DFT results

| crystal | symmetry | theory | result |
|---|---|---|---|
| Cu2GaBS4 | I-4 | HSE06 hybrid DFT | calculated band gap Eg 3.1 eV |
| Na2UNbO6 | P4mm | r2SCAN+U | conduction-band effective mass parallel to the ab plane 3.2 m0; electron mass parallel to the c-axis 25 m0 |
| CsNdNb2O7 | Pmc21 | r2SCAN meta-GGA | EFG Vzz (Cs) -1.52 ×10²¹ V/m²; Cs quadrupolar asymmetry parameter ηQ 0.81; magnitude of CQ(Cs) 0.126 MHz; Cs NQR frequency ν_NQR (highest line) 0.025 MHz; EFG Vzz (Nb) -4.09 ×10²¹ V/m²; Nb quadrupolar asymmetry parameter ηQ 0.45 |
| GdPtSn | Pnma | r2SCAN meta-GGA | average Bader volume of Gd 17.8 Å3; average Bader volume of Pt 27.2 Å3; average Bader volume of Sn 21.7 Å3 |
| C14H14INO | P21 | r2SCAN+rVV10 | calculated lowest direct bandgap including spin-orbit interaction 3.16 eV |
| Y2Ni2B2CN | P4mm | r2SCAN meta-GGA | real part of the dielectric function at 633 nm 1.2; ε″(633 nm) 13 |
| La4AgZn3 | P4/mmm | r2SCAN meta-GGA | ρλ product along the least favorable axis 30.7 ×10⁻¹⁶ Ω m²; charge-current spin polarization Pj -6 % |
| Ni3Ir | Pm-3m | r2SCAN meta-GGA | cell volume per atom 12 Å^3/atom |
| KCuPdO2 | Imma | r2SCAN meta-GGA | me* (DOS) 7.7 m0; CB effective density of states at room temperature 5.4e+20 cm^-3; energy of the next conduction band above the lowest one 0.00 eV; effective mass (holes) 1.4 m0; density-of-states mass md* for holes 1.8 m0; valence band effective density of states Nv at room temperature 5.9e+19 cm^-3 |
| Sr2Pt2Al | Fdd2 | r2SCAN meta-GGA | elastic stiffness constant C11 104 GPa; elastic stiffness constant C12 55.6 GPa; elastic stiffness constant C13 44.2 GPa; elastic stiffness constant C22 121 GPa; elastic stiffness constant C23 46.9 GPa; elastic stiffness constant C33 99.7 GPa |
| Pd9InAl2 | P4/mmm | r2SCAN meta-GGA | average partial charge on palladium by Bader partitioning -0.48 e; average partial charge on indium by Bader partitioning 0.84 e; average partial charge on aluminum by Bader partitioning 1.76 e |
| AcRh(BO3)2 | R-3 | r2SCAN meta-GGA | electron effective mass m* 2.00 m0 |